DFT results

Within r²SCAN, a pair made of Mg incorporated on the B sublattice and a B-on-N antisite defect in h-BN [P6₃/mmc] (at the measured lattice, charge +3) (remark: such values missed their lab check, which had only other elements) is found to have an initial-state B 1s binding-energy shift from the perfect crystal (one atom 1.3 Å from the defect's centre) of 5.04 eV, an initial-state B 1s binding-energy shift from the perfect crystal (mean over 2 atoms 2.3 Å from the defect's centre) of 3.29 eV, an initial-state B 1s binding-energy shift from the perfect crystal (mean over 2 atoms 2.5 Å from the defect's centre) of 2.89 eV, an initial-state B 1s binding-energy shift from the perfect crystal (mean over 2 atoms 2.8 Å from the defect's centre) of 2.73 eV and an initial-state B 1s binding-energy shift from the perfect crystal (mean over 2 atoms 3.6 Å from the defect's centre) of 2.94 eV.